Computed values

Task: estimate the TM result for a HfZrAg(100) slab (space group I4mm, tetragonal) (6.4 Å slab).
Answer: mean density of states in a window of roughly ±0.2 eV centred on EF 1.272 states/eV per atom

Task: estimate the rVV10 result for Co2AsTe2 (space group P63/mmc, hexagonal).
Answer: mean density of states in a window of roughly ±0.2 eV centred on EF 0.560 states/eV per atom, Hill shear modulus 28.69 GPa, Young's modulus E in the Hill approximation 74.34 GPa, elastic stiffness constant C11 131.4 GPa, elastic stiffness constant C12 61.05 GPa and elastic stiffness constant C13 38.48 GPa

Task: estimate the BEEF-vdW result for the (010) surface of Ni3Sb2As2 (space group P21/c) (15.9 Å film).
Answer: mean density of states in a window of roughly ±0.2 eV centred on EF 0.557 states/eV per atom

Q: What does DFT (r2SCAN) give for a MoNiCu(11-20) slab (space group P-6m2, hexagonal) (10.2 Å slab)?
A: The mean density of states in a window of roughly ±0.2 eV centred on EF is 0.968 states/eV per atom.

Q: What does r2SCAN+rVV10 give for Co4Cu (space group I4/m, tetragonal)?
A: The mean density of states in a window of roughly ±0.2 eV centred on EF is 0.773 states/eV per atom, the spin polarization near EF is -67.03 % and the highest spin magnetic moment among all atomic sites is 1.926 μB.

Q: What does MS0 give for FrRbO4 (space group C2/m, monoclinic)?
A: The mean density of states in a window of roughly ±0.2 eV centred on EF is 2.007 states/eV per atom.

Task: estimate the hybrid DFT (HSE06) result for an Y8ZnAl2(100) slab (space group C2/m, monoclinic) (8.8 Å slab).
Answer: mean density of states in a window of roughly ±0.2 eV centred on EF 0.549 states/eV per atom

Task: estimate the DFT (r2SCAN) result for RhNi3 (space group P63/mmc, hexagonal).
Answer: mean density of states in a window of roughly ±0.2 eV centred on EF 1.356 states/eV per atom, spin polarization near EF -77.27 % and highest spin magnetic moment among all atomic sites 0.920 μB